DFT results

Crystal & Symmetry & System & Functional & Result \\
\hline
cubic RuO4 & - & ruthenium-99 Mössbauer spectra & r²SCAN+rVV10 & average isomer shift relative to Ru metal 1.07 mm/s \\
Sr2BiRuO6 & P2_1/c & - & r²SCAN & EFG Vzz (Sr) -4.87 ×10²¹ V/m²; EFG asymmetry (Sr) 0.08; absolute value of eQV_zz/h at the strontium nucleus 35.9 MHz; maximum strontium nuclear quadrupole resonance (NQR) frequency 5.99 MHz; EFG Vzz (Bi) -4.23 ×10²¹ V/m²; EFG asymmetry (Bi) 0.35 \\